According to r2SCAN on HSE06 geometries, an Os atom occupying a Hf lattice site in monoclinic HfO2 (charge +3, spin 1/2, about C1 symmetry, nucleus: O with 1 Os at 1.84 Å and 2 Hf at 2.31 Å, 1.84 Å from the atom with the most spin) (remark: in a test radical the isotropic part was over 25% off the all-electron value) has an isotropic ¹⁷O hyperfine coupling a of -11.0 MHz and an axial ¹⁷O hyperfine coupling b (A∥ = a + 2b) of -16.7 MHz. At the HSE06 level, the complex formed by the F interstitial and a Ti atom occupying a Si lattice site in 4H-SiC (P6_3mc) (4H polytype, charge 0, spin 1/2, on the quasi-cubic site of Si, about Cs symmetry, nucleus: F with 1 C at 1.43 Å and 1 Ti at 1.87 Å, part of the defect, 1.87 Å from the atom with the most spin) (remark: this charge is never the stable one; rough, as it's sensitive to the k-mesh; in a test radical the isotropic part was over 25% off the all-electron value) shows a principal ¹⁹F hyperfine value (smallest in size) of 15.5 MHz, a principal ¹⁹F hyperfine value (middle in size) of 27.6 MHz, a principal ¹⁹F hyperfine value (largest in size) of 46.6 MHz and a core-polarization part of the isotropic ¹⁹F hyperfine coupling of -0.97 MHz. At the HSE06 on r2SCAN geometries level, an O atom (bonded to 1 In, 1 Ga and 2 Zn; 3.82 Å from the defect) at an O vacancy holding one H (charge +1; as H on metal; the missing O was bonded to 2 Ga and 2 Zn; nearest metals Ga at 1.8 Å, Ga at 1.9 Å, Zn at 2.5 Å, Zn at 2.7 Å and Zn at 3.3 Å) in amorphous phase of In-Ga-Zn-O with 1:1:4 cation stoichiometry (remark: such values missed their lab check; a learned potential made the glass; includes a lasting rearrangement of the glass) shows a quadrupole coupling C_Q of ¹⁷O of -3.76 MHz. At the r2SCAN+rVV10//rev-vdW-DF2 level, HCHO* → HCO* + H* on Ru(0001) already carrying 5.9 × 10¹⁴ CH3/cm² (lateral cell area: 1.02 nm²) (remark: the same calculation in rev-vdW-DF2 missed its lab check on clean surfaces' barriers) shows an activation barrier from the adsorbed reactant of 0.14 eV and an energy of the transition state less that on the clean surface, both relative to the gas of 0.36 eV. At the r2SCAN+rVV10 level, a single Cu adatom on Fe(100) (remark: this method missed its lab check on barriers) shows a hopping diffusion barrier in the easiest direction of 0.649 eV and a barrier for exchange with a surface atom of 0.833 eV. At the r2SCAN with semicore states level, a Zn atom (bonded to 4 O at 1.96 to 2.03 Å) in amorphous Ga-Zn oxide (Ga:Zn = 1:5) (defect-free, quenched sample 3) (remark: such values missed their lab check; a learned potential made the glass) shows a quadrupole coupling C_Q of ⁶⁷Zn of -24.0 MHz. According to r2SCAN, an O atom (bonded to 2 In and 2 Zn; 3.80 Å from the defect) at interstitial H (charge -1; as H on metal; nearest metals Zn at 1.6 Å, Zn at 1.7 Å, Ga at 2.5 Å, Zn at 2.5 Å and Ga at 3.0 Å) in amorphous In-Ga-Zn oxide (In:Ga:Zn = 2:1:3) (remark: not checked against measurements; a learned potential made the glass; usually not the lowest form at this charge; without the cell's charged background, about 0.2 eV higher per unit of positive charge; with the core hole its sign may differ) has an initial-state O 1s binding-energy shift (relative to its element's mean in the defect-free film) of -0.15 eV and an initial-state O 1s binding-energy shift (relative to the same atom without the defect) of 0.06 eV. According to TASK, N_O with added H near the a-Al2O3/a-InGaZnO4 interface (within non-crystalline InGaZnO4, 0.2 Å from interface no. 1) (remark: one site in one model; a metastable level in HSE06; the passivant doesn't stay bonded at the defect; includes a wider rearrangement of the stack; its depth differs with its charge; the same calculation in HSE06 missed its lab check) has a transition level above valence band of amorphous InGaZnO4 (+5/+4) of 1.42 eV.